Computed values

Q: What does r²SCAN+rVV10 give for tetragonal Hf2CrIn (P4/mmm, #123)?
A: The formation enthalpy is -0.07 eV atom⁻¹.

Q: What does vdW-DF-cx give for NiSe2 (P-3m1) (+2.4% biaxial strain in the (0001) plane, other dimensions held)?
A: The softest optical mode frequency at q = 0 (negative if unstable) is 116.3 1/cm.

Task: estimate the DFT-PBEsol result for cubic TiV2Mo (Fm-3m, #225).
Answer: volume 14.2 Å³ per atom

Q: What does hybrid DFT (HSE06) give for cubic Zn2PbO4 (Fd-3m, #227)?
A: The theoretical Eg (direct) is 1.079 eV, the Hill-averaged shear modulus GH is 45.21 GPa, the modulus of elasticity (Hill average) is 123.7 GPa, the C11 is 182.8 GPa, the C12 is 142.4 GPa and the C44 is 76.96 GPa.

Q: What does hybrid DFT (HSE06) give for tetragonal MgAuPd2 (P4/mmm, #123)?
A: The Debye characteristic temperature from elastic data is 275.3 K.

Q: What does DFT (LDA) give for In2Ga2AsSb2P (Pm) (remark: doubtful: it includes the strain energy of another functional's geometry)?
A: The ΔE_mix vs. Pm In2Ga2AsSb3 and Pm In2Ga2AsP3 is 31.46 meV/atom.

Task: estimate the MACE-MPA-0 (machine-learned potential) result for MgAu4Sn (F-43m).
Answer: polycrystalline longitudinal elastic wave velocity vl 2.769 km s⁻¹, shear sound speed (polycrystalline) 0.819 km s⁻¹ and Debye characteristic temperature from elastic data 101.2 K

Q: What does DFT (r2SCAN) give for Ca6Se3Te2S (C2/m)?
A: The formation enthalpy is -2.18 eV atom⁻¹.